Simulation summary

Formula; System; Theory; Remark; Hf 4f7/2 BE shift from the substrate signal [eV]
bare monoclinic-phase HfO2 (-111) substrate; "surface Hf atom (bonded to 6 O, and to 2 F of the adsorbate; 1.3 Å below the adsorbate-free surface's top heavy atom) beside the adsorbed product of the step MoF6 → MoF5* + F*, at a coverage of 0.76/nm²"; HSE06 ΔSCF on r2SCAN+rVV10 geometries; "its lab check passed, but had no case like this; the product may have lower forms; less sure for a transition metal in a compound"; 0.30